## Hf₀.₅Zr₀.₅O₂ in the polar orthorhombic Pca2_1 structure doped with Si at 6.25% of cation sites and containing uncompensated O vacancies at 1.56% of O sites, fully relaxed Hf₁₅Zr₁₅Si₂O₆₃ supercell, one special quasi-random structure
r²SCAN+rVV10 results
volumetric mass density: 7.944 g cm⁻³
effective frequency of the polar lattice vibrations: 287 cm⁻¹

## a-HfO₂ slab with 6.7 surface OH per nm², reaction O-H* + MoO2Br2 → O-MoOBr2(OH)*, simulation cell cross-section 1.19 nm²
rev-vdW-DF2//r²SCAN+rVV10 results
remark: r2SCAN+rVV10 missed its lab check on barriers; one patch of a glass that a learned potential made
activation barrier from the adsorbed state: 0.41 eV
saddle-point energy relative to the isolated reactants: -1.15 eV

## otherwise uncovered germanium (001) surface with 2×1 periodicity, reaction GeH2* → Ge* + H2(g) (elimination from an adsorbed fragment; the group's H leaves with one of its own H atoms) bridging neighbouring atoms of two dimers in one row (Ge and Ge), periodic surface cell, 2.56 nm²
r²SCAN+rVV10 results
remark: other bonds change too; the surface rearranged as it relaxed
d(H–H) at the TS (bond formed): 1.05 Å
R(Ge-H) in the transition-state geometry, shorter of the two bonds broken: 1.71 Å
transition-state interatomic distance of the Ge–H bond broken in the reaction, larger of two values: 1.81 Å
lower bound on the imaginary vibrational wavenumber of the transition state: 881 cm⁻¹

## amorphous indium gallium zinc oxide with an atomic ratio of In:Ga:Zn = 2:1:1, O atom (bonded to 3 In and 1 Zn; 3.95 Å from the defect) at interstitial H (charge -1; as H on metal; nearest metals Zn at 1.7 Å, Zn at 1.7 Å, In at 2.5 Å, Ga at 3.0 Å and Zn at 3.2 Å)
r2SCAN results
remark: such values missed their lab check; a learned potential made the glass; usually not the lowest form at this charge
¹⁷O QCC (C_Q): -1.63 MHz
EFG asymmetry parameter η: 0.89

## aqueous conversion of [Fe(C3H5NO2S)(H2O)3]⁺ (octahedral, sextet, ligand bound by 1 amine N, 1 carboxyl O and 1 thiol S) to [Fe(C3H5NO2S)(H2O)4]⁺ (octahedral, sextet, ligand bound by 1 amine N and 1 thiol S), balanced by liquid water; ligand, in any protonation state: L-cysteinate
LC-ωPBE-D3(BJ)/SMD//B3LYP-D4 with no outer waters results
remark: not checked against measurements; a ligand is largely a radical, so the oxidation state is only formal
standard Gibbs free energy change at 25 °C: 26.3 kJ mol⁻¹

## a free-standing (110) film of 3 cation layers cut from tetragonal (P42/nmc) ZrO2, indexed on a 3.6 × 3.6 × 5.2 Å cell, bare
one-shot HSE06 on r²SCAN+rVV10 orbitals and geometries results
remark: not checked against measurements; the film left that phase as it relaxed, and what it became depends on the search
surface excess energy per unit area relative to the parent crystal, averaged over both sides: 1.195 J m-2
ΔE_tot w.r.t. the bulk P21/c phase: 754.5 meV per cation

## perovskite CaTiO3 with 1 La for Ca and 1 N for O in 8 formula units, lowest arrangement found, stress-free, space group P1, pseudocubic axes a ≤ b ≤ c
r²SCAN+rVV10 results
remark: not checked against measurements; functionals disagree on how polar it is; includes local shifts around the defects
avg. Ti polar shift ∥ a: 0.014 Å
mean Ti polar displacement along the b axis: 0.034 Å
avg. Ti polar shift ∥ c: 0.003 Å

## the aqueous reaction H3PO4 + Y(OH)2(OYF(OH)(H2O))(H2O) → YF(OH)(OP(O)(OH)2)(H2O) + Y(OH)3(H2O), undissociated molecules at 1 mol/L in pure water, no explicit solvent
DLPNO-CCSD(T)/CBS//B3LYP-D4 plus ωB97M-V/SMD solvation results
remark: checked against only a few measurements
ΔG of reaction (25 °C): -35.2 kJ mol⁻¹